{"compound": "monoclinic Ba8 Sn2 Zn1", "space_group": "C2/m, monoclinic", "method": "DFT-r2SCAN", "bulk modulus [GPa]": 15}
{"compound": "orthorhombic Pd1 Se2", "space_group": "Cmce, orthorhombic", "experimental value": "Pd1 Se2 (Pbca): band gap = 0.4 eV (thermal gap)", "method": "DFT-HSE06", "computed band gap [eV]": 0.0}
{"compound": "CaY3Au4", "space_group": "R-3m", "method": "DFT-r2SCAN", "states at Fermi level with spin-orbit coupling [per eV per atom]": 0.46}
{"compound": "In5Ga3", "space_group": "Cmmm", "method": "DFT-r2SCAN", "plasma frequency [eV]": 9.43, "rms Fermi velocity [×10⁵ m/s]": 13.7, "resistivity times mean free path [×10⁻¹⁶ Ω m²]": 8.17, "lowest plasma frequency [eV]": 8.89, "highest plasma frequency [eV]": 9.71, "resistivity times mean free path along best axis [×10⁻¹⁶ Ω m²]": 7.61}
{"compound": "trigonal Ca2 Cl9 Cs3 Tl1", "space_group": "P-3m1, trigonal", "method": "r2SCAN+rVV10", "energy above hull [meV/atom]": 53, "cohesive energy [eV/atom]": 3.68, "density [g/cm³]": 3.49, "formation energy with spin-orbit coupling [eV/atom]": -2.277}
{"compound": "monoclinic C6H6CuN2O4", "space_group": "C2/c, monoclinic", "method": "r2SCAN+rVV10", "electron density of states mass [m_e]": 18, "effective density of conduction states at 300 K [per cm³]": 1.8e+21, "distance to the next conduction band of its spin [eV]": 0.00, "hole mass [m_e]": 11, "hole density of states mass [m_e]": 7.4, "effective density of valence states at 300 K [per cm³]": 5e+20}
{"compound": "tetragonal Ag1 Ru2 Ti3", "space_group": "P4/mmm, tetragonal", "method": "DFT-r2SCAN", "field gradient Vzz (Ru) [×10²¹ V/m²]": 0.74, "field gradient's asymmetry (Ru)": 0.00, "quadrupole coupling size (Ru) [MHz]": 8.28, "highest NQR line (Ru) [MHz]": 2.48, "field gradient Vzz (Ag) [×10²¹ V/m²]": 0.61, "field gradient's asymmetry (Ag)": 0.00}
{"compound": "rhombohedral Fe1 Mg1 O12 P3 Ti1", "space_group": "R3c, rhombohedral", "method": "r2SCAN+U", "field gradient Vzz (Ti) [×10²¹ V/m²]": 0.30, "field gradient's asymmetry (Ti)": 0.00, "quadrupole coupling size (Ti) [MHz]": 1.80, "highest NQR line (Ti) [MHz]": 0.385, "field gradient Vzz (P) [×10²¹ V/m²]": 2.06, "field gradient's asymmetry (P)": 0.54}
{"compound": "monoclinic Mn5 O8 V1", "space_group": "C2/m, monoclinic", "method": "r2SCAN+U", "electron effective mass [electron masses]": 7.10}
{"compound": "triclinic La1 O2", "space_group": "P-1, triclinic", "method": "DFT-r2SCAN", "gap slope with pressure [meV/GPa]": -31.6, "computed gap slope with log volume [eV]": 3.17, "computed least direct gap slope with log volume [eV]": 3.03, "log moment slope with log volume": 0.01, "hydrostatic bulk modulus [GPa]": 100}
{"compound": "orthorhombic Se1 Si2", "space_group": "Cmcm, orthorhombic", "method": "DFT-HSE06", "computed band gap [eV]": 0.5}
{"compound": "YVRh2Bi2", "space_group": "Pmn21", "method": "DFT-r2SCAN", "formation energy [eV per atom]": -0.5}